Within HSE06, a regular Si-Si bond with added 2 Cl near the interface of SiO2 on Si(001) (model 2) (1.9 Å into the Si from interface 1) (remark: one site in one model; one charge is only metastable; the defect moves or rebonds away from this site; its rebonding leaves an atom further out short of a bond; its depth differs with its charge; this method missed its lab check) is found to have an ε(+2/0) − E_VBM, Si of -0.42 eV and an ε(+1/0) − E_VBM, Si of -0.55 eV.
an O vacancy near the interface of HfO2/SiO2 on the (001) surface of Si (a-HfO2 region, 4.6 Å from interface 3 (second interface of SiO2 with HfO2), 3-fold coordinated to Hf) was studied in HSE06 (remark: one site in one model; a metastable level; this method missed its lab check), where its ε(+1/0) − E_VBM, Si equals 0.31 eV, its trap depth below the Si conduction band, +1/0 transition equals 0.81 eV, its Fermi level above the amorphous HfO2 VBM at which charge states +1 and 0 have equal formation energy equals 3.54 eV, its trap depth below the conduction band of amorphous HfO2, +1/0 transition equals 2.01 eV, its Fermi level above the amorphous SiO2 VBM at which charge states +1 and 0 have equal formation energy equals 4.17 eV and its trap depth below the conduction band of amorphous SiO2, +1/0 transition equals 3.30 eV.